Computed values

Calculations on AlW4 [I4/m] with vdW-DF-cx yield a N(E) within ~0.2 eV of E_F of 0.480 states/eV per atom.
Calculations on hexagonal Al2CdB6 [P6/mmm] with SG4 yield a N(E) within ~0.2 eV of E_F of 0.103 states/eV per atom.
With optB88-vdW, we obtain for rhombohedral AgBr3 [R-3m] a calculated energy gap of 0.00 eV.
With SOGGA, we obtain for langasite Ba3Fe3Si2TaO14 (spins 120° order) a calculated energy gap of 1.24 eV.
With DFT (PBEsol), we obtain for tetragonal AlRh2Nb2Sb [I-42d] an elastic stiffness c33 of 256.5 GPa, an elastic stiffness c44 of 78.43 GPa, a ν_H of 0.318, a polycrystalline longitudinal elastic wave velocity v_l of 5.765 km s⁻¹, a polycrystalline transverse sound velocity of 2.979 km s⁻¹ and a Θ_D (elastic) of 376.4 K.
With MS1, we obtain for In5Ga2As2Sb5 [R3m] (at 3 GPa) a N(E) within ~0.4 eV of E_F of 0.050 states/eV per atom.
With SCAN+rVV10, we obtain for trigonal TiNaS2 [P-3m1] (at 15 GPa) a N(E) within ~0.2 eV of E_F of 0.448 states/eV per atom and a ⟨v_F⟩ of 4.111 10⁵ m/s.
With OFR2, we obtain for Ir3CuAl4 [I4/mmm] (I4/mmm order with 50% unlike pairs) a N(E) within ~0.4 eV of E_F of 0.257 states/eV per atom.
Calculations on cubic WV6Si [Pm-3] with rev-vdW-DF2 yield a volume of 13.4 A^3/atom.
With DFT-LDA, we obtain for trigonal Al2GaScO6 [P-3m1] (on the lattice of ScInAl2O6) a calculated energy gap of 2.89 eV.
Calculations on orthorhombic Ni4Pd2FeMn [Pmm2] with PET-OMat-S (machine-learned potential) yield a polycrystalline shear modulus in the Voigt-Reuss-Hill approximation of 78.87 GPa, a polycrystalline Young's modulus (Hill) of 196.9 GPa, a ν_H of 0.248, a polycrystalline longitudinal elastic wave velocity v_l of 5.020 km s⁻¹, a polycrystalline transverse sound velocity of 2.905 km s⁻¹ and a Θ_D (elastic) of 414.7 K.
With DFT (PBEsol), we obtain for orthorhombic Sn3Zn6In2Sr4Ge5 [Fmm2] (-1.5% biaxial strain in the (001) plane) (remark: doubtful) a N(E) within ~0.4 eV of E_F of 0.217 states/eV per atom.
With AM05, we obtain for trigonal Ba2BO3Br [P321] a formation energy from the elements of -2.71 eV per atom.
With HISS, we obtain for rhombohedral Al4Pd2Mn [R-3m] (spins alternating (10-10) planes) a calculated energy gap of 0.00 eV.
With r2SCAN+D3(BJ), we obtain for Cs2SnCl3Br [I4mm] a directionally averaged hole effective mass (harmonic mean) of 0.212 m_0.
Calculations on Ir3Al [I4/mcm] with r2SCAN meta-GGA yield a N(E) within ~0.4 eV of E_F of 0.725 states/eV per atom.
Calculations on Y2ZnSi [P4/mmm] (on the lattice of La2ZnSi) with DFT (PBEsol) yield a mean nearest-neighbor separation of 3.176 Å and an average of the 14 shortest interatomic distances from the Y site of 3.385 Å.
With PET-OMat-S (machine-learned potential), we obtain for tetragonal Al2NiIr2MnHf2 [P-4m2] an elastic stiffness c44 of 80.12 GPa, a ν_H of 0.326, a polycrystalline longitudinal elastic wave velocity v_l of 4.706 km s⁻¹, a polycrystalline transverse sound velocity of 2.391 km s⁻¹ and a Θ_D (elastic) of 323.7 K.
Calculations on Hf2Au4Cd3 [P-3m1] with HSEsol yield a calculated energy gap of 0.00 eV.
Calculations on monoclinic Au2AgPd4 [C2] (C2 order) with SCAN+rVV10 yield a N(E) within ~0.4 eV of E_F of 1.016 states/eV per atom.
With rSCAN, we obtain for monoclinic Ge2SeTe [P2_1/m] (+1.12% shear strain between [100] and [010]) a calculated minimum direct band gap of 0.367 eV.
With r2SCAN meta-GGA, we obtain for In3Al2Sb5 [R3m] a formation energy from the elements of -0.23 eV per atom.
With PET-OMat-S (machine-learned potential), we obtain for tetragonal W3Ta2 [I4/mmm] an elastic stiffness c44 of 80.92 GPa, a ν_H of 0.344, a polycrystalline longitudinal elastic wave velocity v_l of 4.502 km s⁻¹, a polycrystalline transverse sound velocity of 2.198 km s⁻¹ and a Θ_D (elastic) of 286.4 K. When Ta0.40W0.60 (alloy, A2 (bcc), Im-3m) is measured, the Debye temperature is 317 K (calorimetric, low-temperature limit).
Calculations on tetragonal Pb2LaCsO6 [P4/mmm] with SevenNet-0 (machine-learned potential) yield a formation energy from the elements of -1.60 eV per atom.